{"compound": "3C-CSi", "system": "O_C-V_Si associate, 3C polytype, charge +1, spin 3/2, about C3v symmetry", "method": "PBEsol on HSE06 geometries", "remark": "such values missed their lab check; a state with opposed spins is lower; not HSE06's ground state; not corrected for spin contamination", "electron spin dipole-dipole part of the fine-structure parameter D [MHz]": 1122, "spin-spin ZFS parameter abs(E_SS) [MHz]": 0.00}
{"compound": "cubic diamond (C)", "system": "V_C-V_C associate, charge 0, spin 1, about C2 symmetry", "method": "r2SCAN on HSE06 geometries", "remark": "such values missed their lab check; the ground state is unsure; may be spin-contaminated; not corrected for spin contamination", "electron spin dipole-dipole part of the fine-structure parameter D [MHz]": 4368, "spin-spin ZFS parameter abs(E_SS) [MHz]": 497}